r²SCAN gives Au3SnP7 [#11] a ρ_calc of 7.19 g/cm³, an energy above the lowest-energy combination of other phases of -8 meV/atom and a cohesive energy of 3.52 eV per atom.
Measurements on LiCl (NaCl type, Fm-3m) find a cohesive energy of 3.58 eV per atom. Measurements on LiCl (rock-salt, Fm-3m) find a density of 2.068 g/cm³ (298 K). r²SCAN gives LiCl [P63mc] a ρ_calc of 1.72 g/cm³, an energy above the lowest-energy combination of other phases of -2016 meV/atom and a cohesive energy of 3.51 eV per atom.
r2SCAN+U predicts that Fe17Ti11O42 [#1] has a ρ_calc of 4.85 g/cm³ and an energy above the lowest-energy combination of other phases of 14 meV/atom.
r²SCAN predicts that ScTaB3 [#63] has a ρ_calc of 8.24 g/cm³, an energy above the lowest-energy combination of other phases of 17 meV/atom, a cohesive energy of 7.00 eV per atom and a total DOS at the Fermi energy of 0.27 per eV per atom.